DFT results

Q: What does DFT (PBEsol) give for the (11-20) surface of GdCuGe (P63/mmc) (4.2 Å film)?
A: The surface energy is 1.50 J/m^2.

Task: estimate the MACE-MPA-0 (machine-learned potential) result for a neutral Ni vacancy (6-fold site) in NbNi5 (F-43m) (24-atom cell, Nb-rich).
Answer: E_f 1.13 eV

Q: What does HSE12s give for the CaCoNi2Ga4(11-20) surface (R-3m) (thickness t = 4.0 Å)?
A: The DOS near EF (about ±0.2 eV) is 0.523 states/eV per atom.

Task: estimate the HSE06@PBE result for Sn substituting for Zn in MgCdZn2O4 (Amm2) (1 in 8).
Answer: calculated largest energy gap near the Fermi level 1.913 eV and calculated energy of the lowest unoccupied state relative to the highest occupied state 1.913 eV

Task: estimate the DFT-LDA result for a ruthenium dopant on a titanium site (Ru_Ti) in MnTiVSe4 (P1) (on 1 of 4 sublattice sites) (remark: doubtful: it includes the strain energy of another functional's geometry).
Answer: energy of substitution 2.46 eV

Q: What does SG4 give for BeZnCd2SeTe3 (Cm)?
A: The ΔEf is -0.34 eV atom⁻¹.

Task: estimate the B3LYP result for Hf5ZrS2Se10 (P1).
Answer: calculated energy band gap 1.60 eV

Task: estimate the rev-vdW-DF2 result for the Co3Ni(111) surface (Pm-3m) (thickness t = 8.0 Å).
Answer: workfunction 5.35 eV